| crystal | symmetry | system | method | remark | result |
|---|---|---|---|---|---|
| gas-phase protolysis Ir(acac)(CO)2 + (CH3)3CNH2 → Ir((CH3)3CNH)(CO)2 + Hacac | - | Hacac: acetylacetone (enol), acac: acetylacetonate | collision-limit rate theory on ωB97M-V//ωB97X-D3(BJ) | this method missed its lab check on rates; no saddle was found, and the real rate may be far lower | log10 of the upper-bound bimolecular rate constant in cm³/(molecule·s) at 100 °C (high-pressure limit) -26.5; log10 of the upper-bound bimolecular rate constant in cm³/(molecule·s) at 200 °C (high-pressure limit) -22.7; log10 of the upper-bound bimolecular rate constant in cm³/(molecule·s) at 300 °C (high-pressure limit) -20.2; log10 of the upper-bound bimolecular rate constant in cm³/(molecule·s) at 400 °C (high-pressure limit) -18.5 |
| reaction RhCp(CO)2(g) + 29/4 O2(g) → Rh(s) + 7 CO2(g) + 5/2 H2O(g) | - | - | optB88-vdW//rev-vdW-DF2 | this method missed its lab check, putting depositions too far uphill | reaction energy (electronic) -31.45 eV; ΔG at 200 °C with each gas at 1 bar -31.65 eV; ΔG at 300 °C with each gas at 1 bar -31.75 eV; ΔG at 400 °C with each gas at 1 bar -31.84 eV |
| organosilicate glass (SiCOH) with CH3/Si = 1/3 (Si30C10O55H30 model) | - | reaction Si-CH3 + HBr → Si-Br + CH4 of one molecule with one Si-CH3 bond, site-averaged over 3 representative bonds | r²SCAN on r²SCAN+rVV10 geometries | the same calculation in r2SCAN+rVV10 missed its lab check on reaction energies; the glass is a bond-switching model | reaction energy (relative to the gas-phase molecule and pristine glass, by-product in the gas phase, negative if exothermic) -0.89 eV |
| amorphous In-Ga-Zn-O (In:Ga:Zn = 2:1:1) | - | O atom (of a hydroxyl; neighbours Ga at 1.87 Å (which has 4 O), In at 2.17 Å (6 O); H at 0.983 Å; 0.98 Å from the defect) at interstitial H (charge +1; as a hydroxyl; nearest metals Ga at 2.3 Å, In at 2.6 Å, In at 2.8 Å, Ga at 3.1 Å and In at 3.2 Å) | LAK on r²SCAN geometries | such values missed their lab check; a learned potential made the glass; includes a lasting rearrangement of the glass | ¹⁷O C_Q 6.29 MHz; asymmetry η_Q of the quadrupole coupling tensor 0.81 |
| substrate-free Hf0.5Zr0.5O2 film with a thickness of 6 cation layers, cut parallel to the (001) plane of the polar Pca21 crystal | - | HCl coverage of 1 per 26 Å² on each side, polar axis along [001], Hf and Zr on alternating planes, faces identified by the as-cut polarization | r²SCAN on r²SCAN+rVV10 geometries | not checked against measurements; the film left that phase as it relaxed, and what it became depends on the search; sensitive to the arrangement of H | E_vac(P+ face) − E_vac(P− face) 0.41 eV |
| tetragonal moly disilicide (MoSi2) | I4/mmm | one H atom captured by the Si monovacancy | DFT-r2SCAN | not checked against measurements | base-10 logarithm of the number of vacancies per host atom needed to bind half of the hydrogen atoms at 100 °C -23.1; base-10 logarithm of the number of vacancies per host atom needed to bind half of the hydrogen atoms at 400 °C -13.1; base-10 logarithm of the number of vacancies per host atom needed to bind half of the hydrogen atoms at 800 °C -8.5 |
| reactant complex of the gas-phase reaction Mo(MeCp)(CO)2(NO) + SiH(OSiH3)3 → MoH(CO)2(NO) + Si(OSiH3)3(cyclo[C(CH3)CHCHCHCH]) | - | singlet; second reactant: a molecular model of a hydride; surface modeled: silica | ωB97X-D3(BJ) | - | Si-C bond distance (bond that forms during the reaction) 4.51 Å; Mayer bond index of the Si-C bond that the reaction creates 0.00 |
| orthorhombic Hf0.5Zr0.5O2(100) on amorphous SiO2 | - | O vacancy with added N (charge +1; 0.6 Å into the orthorhombic Hf0.5Zr0.5O2 from the interface; nearest its centre are N at 0.0 Å, O at 1.5 Å and Zr at 2.0 Å) in a stack | PBEsol on HSE06 geometries | atoms' shifts narrowly missed their lab check; one small model of the interface; the alloy is an ordered stand-in; includes a wider rearrangement of the stack | defect-induced O 1s core-level binding energy shift (initial-state approximation, mean of 2 atoms at 2.8 Å from the defect centre) 0.12 eV; defect-induced ΔE_B(O 1s) (initial state, one atom 2.9 Å from the defect center, lower of 2 distinct values there) 0.09 eV; initial-state O 1s core-level shift (CLS) in binding energy due to the defect for a single atom at 2.9 Å from its centre (higher in value of 2 inequivalent sites there) 0.22 eV; initial-state Si 2p XPS shift produced by the defect at a single atomic site 3.0 Å from its center 0.21 eV; defect-induced ΔE_B(O 1s) (initial state, one atom 3.0 Å from the defect center, lower of 2 distinct values there) 0.15 eV; defect-induced ΔE_B(O 1s) (initial state, averaged over 2 atoms 3.0 Å from the defect center, higher of 2 distinct values there) 0.29 eV |
| single In adatom at a close-packed step of Ta(110) | - | - | DFT-PBEsol | - | nearest-neighbor Ta distance at the step foot 2.87 Å; AIM atomic charge at the step's foot -0.23 e; unsigned Hirshfeld atomic spin moment at the foot of the step 0.00 Bohr magnetons |
| bare m-HfO2(001) with adsorbed CO2 | - | molecularly adsorbed at 0.95 per nm² | r²SCAN+rVV10 | the surface is metastable, as it has a lower form | closest bonding distance of adsorbate C to surface Hf 2.65 Å; closest bonding distance of adsorbate O to surface Hf 2.28 Å; closest bonding distance of adsorbate C to surface O 1.30 Å; maximum change in C–O bond length upon adsorption 0.147 Å |
| orthorhombic ZnMgO2 | Pmc2_1 | beryllium incorporated on the magnesium sublattice, atomically ordered alloy | DD-RSH-CAM | - | highest thermodynamically stable charge state 2 e; lowest charge state that is stable 0.00 e |
| gas-phase ligand exchange Pt(CH3)2(cod) + BCl3 ⟶ Pt(CH3)Cl(cod) + BCl2CH3 | - | cod: 1,5-cyclooctadiene | transition-state theory with Eckart tunneling on PBE0-D3(BJ)//ωB97X-D3(BJ) | not checked against measurements; a far lower saddle may exist | common logarithm of the high-pressure limiting rate coefficient in cm³ molecule⁻¹ s⁻¹ at 100 °C -17.9; common logarithm of the high-pressure limiting rate coefficient in cm³ molecule⁻¹ s⁻¹ at 200 °C -17.5; common logarithm of the high-pressure limiting rate coefficient in cm³ molecule⁻¹ s⁻¹ at 300 °C -17.2; common logarithm of the high-pressure limiting rate coefficient in cm³ molecule⁻¹ s⁻¹ at 400 °C -17.0 |
| reaction Cu(dmap)2* → Cu(CH3N(CH2)CH2CH(CH3)O)(dmap)* + H* on Al/Cu-terminated θ-CuAl2(101) | - | dmap: 1-dimethylamino-2-propoxide | rev-vdW-DF2 | this method puts whole depositions too far uphill; a bond is so stretched that an adsorbate may be little more than its pieces; the surface itself rearranges | energy change of the surface reaction, each species adsorbed on its own 0.24 eV |
| Zr on Al's site near the interface of amorphous ZrO2 on amorphous Al2O3 | - | 1.0 Å into the amorphous Al2O3 from interface 1, at a site bonded to 5 O | HISS | one site in one model; the glass itself may hold the carrier; not converged with the cell's size; the same calculation in HSE06 missed its lab check | Fermi level above the amorphous ZrO2 VBM at which charge states +1 and -1 have equal formation energy 5.29 eV |
| the transition state of the gas-phase ligand exchange NiCl2 + SiH2Cl2 → NiHCl + SiHCl3 | - | triplet path, step 1 of 2 | ωB97X-V | - | Si-Cl bond distance (bond that forms during the reaction) 2.28 Å; Mayer bond index of the Si-Cl bond that the reaction creates 0.73 |
| GaN | P63mc | ordered alloy with Sc on 1 of 8 Ga sites, wurtzite structure, neutral Ga7ScN8 cell of symmetry P3m1, in tension along [0001], other stresses relaxed | RPBE | - | tensile stress (true) at 13.8% extension 22.4 GPa; tensile stress (true) at 15% extension 17.9 GPa |
| corundum (aluminium oxide) | - | beryllium incorporated on the aluminum sublattice, charge +2, spin 3/2, about C3 symmetry, nucleus: Al with 6 O at 1.85 to 1.97 Å, 3.41 Å from the atom with the most spin, mean of 3 alike | r²SCAN on HSE06 geometries | the isotropic part lacks core polarization | ²⁷Al isotropic hyperfine coupling constant -1.86 MHz; ²⁷Al dipolar hyperfine coupling b (A_∥ = a_iso + 2b) 0.20 MHz |
| the reaction Ni(CO)4* → Ni(CO)3* + CO* on Ni-terminated δ-Ni2Si(100) (axes b < a < c) precovered with 3.8 CO per nm² | - | 1.05 nm² cell | r²SCAN+rVV10//rev-vdW-DF2 | the same calculation in rev-vdW-DF2 missed its lab check on clean surfaces' barriers; the layer rearranges into a higher form than its reference, and a lower one may exist; it may split as it lands; only an estimate, as no saddle converged | forward activation barrier from the adsorbed reactant 0.04 eV |
| reaction Ir(C2H4)2Cp(g) + 9/8 NH3(g) → Ir(s) + 7/8 CpH(g) + 7/4 C2H4(g) + 9/8 HCN(g) + 3/2 H2(g) | - | - | ωB97M-V with measured sublimation enthalpies | this method missed its lab check | ΔH_rxn(298 K) 1.98 eV |
| Si dangling bond (backed by three O) with added F near the interface of nitrided SiO2 on Si0.75Ge0.25(110) strained to Si | - | at a depth of 6.1 Å in amorphous SiO2 from interface 1 | DFT-r2SCAN | one site in one model; the site was built around H, so may be tight; a lower structure may be missing; not checked against measurements | energy gained by binding F, relative to interstitial F 5.9 Å into a-SiO2, for E_F at the Si0.75Ge0.25 valence-band edge 3.57 eV; binding energy of F referenced to interstitial F (5.9 Å into the amorphous SiO2), Fermi energy at mid-gap of Si0.75Ge0.25, positive = bound 3.30 eV; binding energy of F relative to an interstitial F 5.9 Å into the amorphous SiO2, E_F at the conduction-band minimum of Si0.75Ge0.25 (positive = bound) 3.02 eV |
| fluorine transfer to the surface (WF6* → WF5* + F*) on tetragonal WSi2(112) with Si termination and an initial Si adatom density of 14.5 nm⁻² | - | 1.24 nm² of surface per periodic cell | harmonic transition-state theory on r²SCAN+rVV10//rev-vdW-DF2 | the same calculation in rev-vdW-DF2 missed its lab check on clean surfaces' barriers; an adsorbed state may be short-lived; the search may have missed a lower arrangement of the layer; the saddle is mainly another motion than the bond's breaking; may be too fast, as any rise to the separated fragments isn't counted | log10 k_fwd (s⁻¹) at 200 °C 13.0; log10 k_fwd (s⁻¹) at 300 °C 12.8; log10 k_fwd (s⁻¹) at 400 °C 12.7 |
| rutile germanium oxide | - | nitrogen-nitrogen pair (N_O–N_O), charge +1, spin 1/2, about C1 symmetry, nucleus: O with 3 Ge at 1.85 to 1.93 Å, 2.43 Å from the atom with the most spin | DFT-HSE06 | this charge is never the stable one | isotropic hyperfine parameter a for ¹⁷O -9.51 MHz; anisotropic ¹⁷O hyperfine coupling constant b (A∥ = a + 2b) -4.38 MHz; ¹⁷O quadrupole coupling constant 7.63 MHz; asymmetry of the EFG tensor 0.10; N↑ − N↓ in the atom's Voronoi cell 0.022 electrons; s-projected spin magnetization within the atom's PAW sphere 0.001 electrons |
| hydroxylated β-Ga2O3(010) (5.8 terminal OH/nm², 5.8 bridging OH/nm²) | - | O atom (in C2H6GaO; bonded to C and Ga, and to Ga of the surface; accepting an H bond from O) of the adsorbed product of the step O-GaMe2* + N2O → O-GaMe(OMe)* + N2 (earlier: GaMe3 binds at O-H and loses Me as CH4), adsorption density 0.73 nm⁻² | HSE06 ΔSCF on r²SCAN+rVV10 geometries | its lab check passed, but had no case like this; the product may have lower forms | BE(O 1s) relative to E_vac of the surface prior to adsorption (single-line experimental calibration) 537.10 eV; O 1s CLS relative to the substrate component 1.34 eV |
| gas-phase dissociative ionization e⁻ + CrO2H(NMe2) → CrO2H⁺ (rearranged) + NMe2 + 2 e⁻ | - | - | B2GP-PLYP-D3(BJ)//ωB97X-D3(BJ) | not checked against measurements; the double hybrid and the other functionals disagree; spin-contaminated | 0 K thermochemical limit for the reaction 12.35 eV |
| amorphous indium zinc oxide (In:Zn = 2:1 in atomic ratio) with interstitial oxygen | - | at a site where it rests at charge 0 as a peroxide ion, with O bonded to In at 2.16 Å, In at 2.36 Å, In at 2.43 Å, In at 2.57 Å, and O bonded to In at 2.20 Å, In at 2.31 Å | DD-PBE0 | a learned potential made the glass; not checked against measurements, and a related check on crystals missed; a single hole may be bound too weakly; one site in one model; a lower form of another sort isn't counted | (-1/-2) CTL below the CBM 1.35 eV; (-1/-2) CTL above the VBM 1.19 eV |
| hydroxylated wz-ZnO(0001) (5.6 μ-OH nm⁻²) | - | surface O atom (bonded to H and 2 Zn; accepting an H bond from O; 0.2 Å above the adsorbate-free surface's top heavy atom) beside intact adsorbed ClF3, adsorption density 0.92 nm⁻² | r²SCAN ΔSCF on r²SCAN+rVV10 geometries | its lab check passed, but had no case like this; the slab has an unscreened polarization field; partly dissociated, with a bond stretched by over 18%; at best metastable, as a reacted form is lower; a bond of the surface opens | screening component of the substrate-referenced oxygen 1s binding-energy shift 1.07 eV |
| hydroxyl-covered monoclinic ZrO2(-111) with a bridging OH density of 4.5 × 10¹⁴ cm⁻² | - | N atom (bonded to 3 F, and to Zr of the surface) of intact adsorbed NF3, adsorption density 0.75 nm⁻² | r²SCAN ΔSCF on r²SCAN+rVV10 geometries | not checked against measurements; at best metastable, as a reacted form is lower; functionals disagree widely | ΔBE_initial(N 1s) vs. N bonded to 3 F in NF3(g) 0.63 eV |
| the aqueous cleavage of the Si-O bond of Si(OH)3-OC2H5 (a cluster model of deposited SiO2) by HF | - | 3 further explicit waters, etchant at 1 mol/L, associative path | B3LYP-D4/C-PCM | this method missed its lab check | Gibbs energy change at 25 °C on going from the structure at the foot of the ωB97M-V barrier to the one at its top 70.0 kJ/mol |
| diamond cubic Si | Fd-3m | Bi on Si's site next to C on Si's site, charge 0, spin 1/2, about C3v symmetry, nucleus: Si with 4 Si at 2.33 to 2.36 Å, 6.46 Å from the atom with the most spin, mean of 3 alike | DFT-HSE06 | the isotropic part lacks core polarization | ²⁹Si isotropic hyperfine coupling constant -3.88 MHz; anisotropic part b of the silicon-29 hyperfine interaction (where A∥ = a + 2b) -0.81 MHz |
| HfO2 (amorphous) on MoS2 (monolayer) | - | O atom (bonded to 1 H at 0.97 Å and 2 Hf at 2.10 to 2.19 Å; bonded to the added H; 1.0 Å into the amorphous HfO2 from the interface) at Cl on S's site with added H (charge +2; 0.6 Å into the monolayer MoS2 from the interface) in a stack | HSE06 ΔSCF on HSE06+D3(BJ) geometries | atoms' shifts narrowly missed their lab check; one small model of the interface | O 1s BE shift vs. the same atom without the defect 2.75 eV |
| reaction AlH(EtCp)* → Al(EtCp)* + H* on Al/Co-terminated CoAl(110) | - | - | harmonic transition-state theory on r²SCAN+rVV10//rev-vdW-DF2 | the same calculation in rev-vdW-DF2 missed its lab check on barriers; an adsorbate's ring lies on the surface, and has nearly left its metal; the slab's lower magnetic state isn't used | log10 k_fwd (s⁻¹) at 200 °C 12.8; log10 k_fwd (s⁻¹) at 300 °C 12.9; log10 k_fwd (s⁻¹) at 400 °C 12.9 |
| Sc-terminated ScSi(010) surface covered by a layer of F atoms | - | axes c < a < b, 5.2 F atoms/nm² | r²SCAN+rVV10 on rescaled rev-vdW-DF2 geometries | the same calculation in rev-vdW-DF2 missed its lab check on pure metals | mean adsorption energy per F atom, F taken from gaseous HF minus ½ H2, negative if exothermic -2.26 eV |